Computed values

According to r²SCAN, In1 Pd2 Sc3 (P4/mmm) has a quadrupole coupling size (In) of 138 MHz and a highest NQR line (In) of 23.1 MHz.

At the r²SCAN level, Al1 Ca6 Mg1 (I4/mmm) shows an interband ε2 (3 eV) of 4.7 and an interband ε2 (5 eV) of 2.4.

At the GW (G0W0 from r2SCAN) level, Hf3 N2 O3 (Cm) shows a calculated band gap of 4.81 eV.

At the r²SCAN level, As2 Mn1 Sc3 Zr3 (P-62m) shows a colour CIELAB (L*) of 76, a colour CIELAB (a*) of -1, a colour CIELAB (b*) of 5 and a colour CIELAB (C*) of 5.

According to r2SCAN+rVV10 shifted to the HSE06 gap, Li3 S3 Se1 Ta1 (R3m) has a refractive index at 589 nm (across c) of 2.01 and a refractive index at 589 nm (along c) of 2.08.

According to r²SCAN, Ag4 Ga1 Zn3 (P4/mmm) has a permittivity at 633 nm (ε1) of -20 and a permittivity at 633 nm (ε2) of 15.

At the r2SCAN+rVV10 level, C10H16N4O2 (P-1) shows an energy of formation of -0.22 eV/atom.

According to r²SCAN, Ca8 Cu1 N2 (C2/m) has a plasma frequency of 2.27 eV, a rms Fermi velocity of 3.38 ×10⁵ m/s, a resistivity times mean free path of 34.3 ×10⁻¹⁶ Ω m², a lowest plasma frequency of 1.88 eV, a highest plasma frequency of 2.56 eV and a resistivity times mean free path along best axis of 27.8 ×10⁻¹⁶ Ω m².

According to r2SCAN+rVV10, B2 Ca2 Fe1 Ru1 (P-4m2) has a mean Bader charge (Ca) of 1.18 e, a mean Bader charge (Fe) of 0.28 e, a mean Bader charge (Ru) of -0.51 e and a mean Bader charge (B) of -0.87 e.

According to r2SCAN+U+rVV10, Cl6 Cs2 V1 (I4/mmm) has a site moments (V) of 0.97 μB.

At the r²SCAN level, Bi4 O9 Zn1 (P2/c) shows a hole mass (along b) of 2.8 m_e, a hole mass (at 12° from [101]) of 4.5 m_e and a hole mass (at 10° from [10−1]) of 17 m_e.

According to r2SCAN + SOC, AlSe (R-3m) has a r2SCAN gap with the coupling of 1.46 eV.

According to r2SCAN+U, Y2NiPdO6 (C2/m) has a volume of 11.5 Å³/atom.

According to r²SCAN, B2 YIn (Pm-3m) has a plasma frequency of 3.75 eV, a rms Fermi velocity of 5.53 ×10⁵ m/s and a resistivity times mean free path of 22.5 ×10⁻¹⁶ Ω m².

At the HSE06 level, Ag1 O8 V3 (P-3m1) shows a calculated band gap of 1.93 eV.

At the r2SCAN+rVV10 level, Sr3SnS4 (I4/mmm) shows a gap slope with pressure of -49.8 meV/GPa, a calculated gap slope with log volume of 2.79 eV, a calculated least direct gap slope with log volume of 2.69 eV and a hydrostatic bulk modulus of 56.1 GPa.

At the r2SCAN+rVV10 shifted to the HSE06 gap level, C10H12BrNO2 (P21) shows a refractive index at 589 nm (at 22° from a) of 1.68, a refractive index at 589 nm (along b) of 1.74 and a refractive index at 589 nm (at 29° from c) of 1.88.

According to r²SCAN, C3 Fe1 N1 O4 Tl1 (P213) has an energy above hull of 450 meV/atom, a cohesive energy of 5.13 eV/atom, a density of 3.58 g/cm³ and a formation energy with spin-orbit coupling of -0.537 eV/atom.

According to r²SCAN, Al5 Cu1 Sc1 (P4/mmm) has a quadrupole coupling size (Cu) of 4.12 MHz and a highest NQR line (Cu) of 2.06 MHz.

At the r²SCAN level, Ga1 Hf1 Zn1 (P-6m2) shows a reflectance (450 nm) of 45 %, a reflectance (550 nm) of 49 %, a reflectance (633 nm) of 49 % and a reflectance (650 nm) of 49 %.

At the r²SCAN level, Cu15 Ge4 (I-43d) shows a states at the Fermi level of 0.19 per eV per atom.

According to r2SCAN+U, La1 Ni1 O3 (Pnma) has a calculated band gap of 0.00 eV. Measurements on La1 Ni1 O3 (phase not stated) find a band gap of 0 eV (metallic, no gap).

At the r²SCAN level, LaMg2Ga2 (P4/mmm) shows an electrons per atom (filled shells, La 5d) of 2.3, a band centre from the Fermi level (filled shells, La 5d) of -1.62 eV, an electrons per atom (filled shells, La 4f) of 0.1, a band centre from the Fermi level (filled shells, La 4f) of -1.10 eV, an electrons per atom (filled shells, Ga 4s) of 1.3 and a band centre from the Fermi level (filled shells, Ga 4s) of -6.25 eV.

At the r²SCAN level, Ag1 Pd2 Sc2 (P4/mbm) shows a colour CIELAB (L*) of 74, a colour CIELAB (a*) of 4, a colour CIELAB (b*) of 8 and a colour CIELAB (C*) of 9.

At the r²SCAN level, Al2 Co2 Y1 (I4/mmm) shows an energy of formation of -0.34 eV/atom.

According to r2SCAN+rVV10, C13H10O5 (P-1) has a volume of 9.6 Å³/atom.

According to r²SCAN, Na3InCr2Se6 (C2/m) has an energy of formation of -1.06 eV/atom.

According to r²SCAN, Ba2 In4 Ni1 Pd1 (Amm2) has an elastic constant (C44) of 23.1 GPa, an elastic constant (C55) of 20.3 GPa and an elastic constant (C66) of 40.6 GPa.

At the r2SCAN+rVV10 level, Li1 Se6 Te2 Tl3 (C2/m) shows a distance to the next valence band of 0.62 eV.

According to r²SCAN, B1 Ni4 Tb1 (P6/mmm) has an absorption of a small sphere in water (400 to 700 nm) of 16 μm²/μm³ and an absorption of a small sphere in water (700 to 1350 nm) of 4.4 μm²/μm³.

At the HSE06 level, Pb1 S1 (P63/m) shows a calculated band gap of 1.97 eV. In experiments on Pb1 S1 (Fm-3m), the band gap is 0.41 eV (direct).

At the r2SCAN+rVV10 shifted to the HSE06 gap level, In2 S2 Te2 Zn1 (C2) shows a refractive index at 589 nm (along b) of 2.99, a refractive index at 589 nm (at 29° from c) of 3.06 and a refractive index at 589 nm (at 15° from a) of 3.21.